The band of the Si-O stretch of OH bonded to Hf and Si (mixed with the motion of the slab's own bonds; one mode per cell) at the reacting site before the step O-HfCl3* + NH3 → O-HfCl2(NH2)* + HCl (earlier: HfCl4 binds at O-H and loses Cl as HCl) on alpha-cristobalite SiO2 (101) surface carrying 4.9 × 10¹⁴ single silanols/cm² (A_cell = 1.6 nm²) was studied in r2SCAN+rVV10, where its mean length of the stretching bonds equals 1.675 Å and its Cartesian force constant between the bond's two atoms (along the bond) equals 18.7 eV/Å².
The band of the symmetric C-H stretch of CH3 bonded to C (4 modes per cell) at the reacting site after the step Hf(NEtMe)4 → Hf(NEtMe)3* + NEtMe* on Si(100)-p(2×2) (clean, buckled dimers) (A_cell = 1.2 nm²) was studied in rev-vdW-DF2 (remark: the product may have lower forms), where its mean length of the stretching bonds equals 1.103 Å.
The band of the antisymmetric Si-N stretch of N bonded to two C and Si (one mode per cell) at the reacting site after the step N-H* + SiMe2(NMe2)2 → N-SiMe(NMe2)2* + CH4 on β-Si3N4(0001) with surface densities of 6.0 nm⁻² for NH2 and 6.0 nm⁻² for NH (A_cell = 1.5 nm²) was studied in DFT-PBEsol (remark: the product may have lower forms), where its mean length of the stretching bonds equals 1.744 Å.
Within DFT-PBEsol, the band of the C-C stretch of CH bonded to two C and Ru (mixed with the bend of CH bonded to two C and Ru; the 4th highest in wavenumber of 4 such; one mode per cell) at the reacting site after the step aniline → NHPh* + H* (aniline dissociates at a bond to H) on bare Ru(0001) (1.0 nm² cell) (remark: the product may have lower forms) is found to have a mean length of the stretching bonds of 1.443 Å.
The band of the O-H stretch of OH bonded to two Al (the lower in wavenumber of 2 such; one mode per cell) at the reacting site before the step O-H* + SiH2Cl2 → O-SiH2Cl* + HCl on hydroxylated α-Al2O3(0001) (15.3 bridging OH/nm²) (A_cell = 1.4 nm²) was studied in rev-vdW-DF2, where its mean length of the stretching bonds equals 0.972 Å.
Within rev-vdW-DF2, the band of the symmetric C-H stretch of CH3 bonded to Si (3 modes per cell) at the reacting site after the step SiMe3(NMe2) → SiMe3* + NMe2* on clean (-111) surface of HfO2 in the monoclinic phase (A_cell = 1.3 nm²) (remark: the product may have lower forms) is found to have a mean length of the stretching bonds of 1.103 Å.